Q: What does a mean-field microkinetic model on RPBE//rev-vdW-DF2 (worse than guessing on published processes) give for Ru thermal ALD on Ru(10-11) with Ru(Me-amd)2(CO)2 as the precursor and O3 as the co-reactant (doses: 10 Pa for 2 s then 100 Pa for 10 s, with 5 s purges, Me-amd: N,N'-dimethylacetamidinate) (remark: this model missed its lab check; the precursor already loosens a ligand as it lands; the model has no sink for the precursor's carbon, so any that stays limits growth; saturation is unsure, as dense layers rebuild the surface; no growth of Ru; that may be false, as this functional puts deposition too far uphill)?
A: The net GPC (Ru, 300 °C) is -0.035 atoms/nm².